{"compound": "Ti7NbN8", "space_group": "Fm-3m", "method": "r2SCAN+rVV10", "position of the highest-frequency line in the Nb-93 NQR spectrum [MHz]": 0}